First-principles data

monoclinic MnSi₃P₃ in P2₁ was studied in DFT-r2SCAN, where its Mn 3d orbital occupancy per atom equals 5.8, its occupied Mn 3d band center relative to the Fermi level equals -2.71 eV, its Si 3p orbital occupancy per atom equals 2.6, its P 3p orbital occupancy per atom equals 3.7 and its occupied P 3p band center relative to the Fermi level equals -4.51 eV.

tetragonal ordered YGa₄.₅Al₀.₅ in P4/mmm was studied in DFT-r2SCAN, where its Al 3p orbital occupancy per atom equals 1.8 and its occupied Al 3p band center relative to the Fermi level equals -5.42 eV.

ScTi2PtN in I4/mcm was studied in DFT-r2SCAN, where its N 2p orbital occupancy per atom equals 4.2 and its occupied N 2p band center relative to the Fermi level equals -4.99 eV.

tetragonal Ba₂Zn₅Ga₃ in P4̄m2 was studied in DFT-r2SCAN, where its Ga 4p orbital occupancy per atom equals 2.7 and its occupied Ga 4p band center relative to the Fermi level equals -2.62 eV.